Calculated properties

Calculations on W(CO)6 on fluorinated anatase TiO2(101) (5.2 terminal and 5.2 bridging F per nm²) (molecular adsorption, coverage 0.86 nm⁻²) with RPBE-D3//r²SCAN+rVV10 (remark: not checked against measurements; the gap nearly closes, so it's sensitive to the cell and method) yield a ΔE_ads (negative means binding) of -0.45 eV.

With r²SCAN + one-dimensional multiphonon theory with HSE06 coupling, we obtain for N_O in zircon (ZrSiO4) (total spin moment of 1 μB in the +2 charge state and 0 μB in the +1 charge state, with a metastable structure in the +2 charge state) (remark: one charge is never the lowest (negative U); the same atoms are lower as another defect; the spin is unsure; from an extrapolated curve; such values missed their lab check badly, and real capture can be far faster) a hole capture cross section by direct multiphonon emission at 300 K for the defect in charge state +1 of 5.1e-21 cm².

Calculations on the reaction PH2* → PH* + H* (decomposition of an adsorbed fragment; the group's H moves to a surface C atom that is two bonds from its site) at two neighbouring top atoms (C-PH2 and bare C) on otherwise H-covered diamond(111) (0.88 nm² cell) with HSE06-D3(BJ)//r²SCAN+rVV10 with a CCSD(T) cluster correction (remark: r2SCAN+rVV10 missed its lab check on barriers) yield an activation energy Ea of 0.42 eV and a reverse barrier of 1.36 eV.

Calculations on an In atom (with a share of the trapped electrons; neighbours O at 2.20, 2.22, 2.23 and 2.48 Å; nearest metal Ga at 2.67 Å; 2.86 Å from the defect) at interstitial H (charge -1; as a hydroxyl; nearest metals In at 2.5 Å, In at 2.5 Å, Zn at 2.9 Å, In at 2.9 Å and Zn at 3.0 Å) in amorphous 2:1:3 indium-gallium-zinc oxide with r2SCAN meta-GGA (remark: a learned potential made the glass; metals trap two of the electrons, and in HSE06 such forms are almost never as stable as charge +1; includes a lasting rearrangement of the glass) yield a defect-induced increase in the s-electron population of the atom's sphere of 0.10.